DFT results

8H-silicon carbide, point defect Co_Si, site 2b at 1/3 2/3 0.12 by r2SCAN with HSE06 band edges -> unpaired electron count at charge +1 0.00, unpaired electron count at charge 0 1, unpaired electron count at charge -1 2, unpaired electron count at charge -2 3
Rb2K2OI2 (I4/mmm), Ho on K's site, in the growth that favours it most by r2SCAN+rVV10 with HSE06 band edges (remark: further charges may be stable) -> midgap formation energy 3.60 eV
Mg2OSe (No. 59), point defect V_Mg, site 2a at 0.25 0.25 0.17 by r2SCAN with HSE06 band edges (remark: further charges may be stable) -> unpaired electron count at charge -1 1, unpaired electron count at charge -2 0.00
(130)-oriented BaLa2Te4 surface (No. 63), top layer BaTe, then 2 Te by r2SCAN+rVV10 -> surface energy σ 0.49 J/m^2